DFT results

SnSeTe (space group C2/m), biaxially strained by +1% in the (100) plane
functional: GGA-PBEsol
calculated energy band gap: 0.00 eV

CsH3Cd2S2O10 (space group C2/m)
functional: HLE17
calculated energy band gap: 4.52 eV

CeV2 (space group P6/mmm)
functional: HSE
calculated energy band gap: 0.00 eV

CaSnBr4 (space group C2/m)
functional: HSE
average electron effective mass: 0.55 m_0

TaCo2 (space group Fd-3m), at 12 GPa
functional: HISS
calculated energy band gap: 0.00 eV

ZrW2NbC4 (space group C2/m)
functional: MACE-MPA-0 (machine-learned potential)
formation enthalpy: -0.32 eV atom⁻¹

PNO2F6 (space group C2/m), -1% biaxial strain in the (001) plane
functional: rev-vdW-DF2
V/N: 11.6 Å^3/atom

Ti3Si (space group Pm-3n), using the V3Si cell parameters
functional: GGA-PBEsol
N(E) within ~0.2 eV of EF: 1.099 states/eV per atom
c11: 437.9 GPa
c44: 76.24 GPa

TiNb11 (space group Immm)
functional: GGA-PBEsol
N(E) within ~0.4 eV of EF: 1.432 states/eV per atom

V2Se5 (space group P2_1/m)
functional: BEEF-vdW
calculated energy band gap: 0.00 eV

HfMo2Se4Te2 (space group Cm)
functional: BEEF-vdW
N(E) within ~0.2 eV of EF: 0.473 states/eV per atom

Ta2Pd3Au4 (space group C2/m)
functional: PET-MAD-S 1.6 (machine-learned potential)
K0: 177 GPa